Computed values

Calculations on ZrO2:Co (Pca2₁, 6.25% cation-site substitution, 3.12% of O sites vacant for charge balance) (stress-free, Zr30Co2O62 SQS supercell, one configuration) with r2SCAN yield a mean static permittivity (at fixed strain) of 25.6, a static permittivity along the long axis a (at fixed strain) of 21.5, a static permittivity along b (at fixed strain) of 26.7 and a static permittivity along the polar axis c (at fixed strain) of 28.5.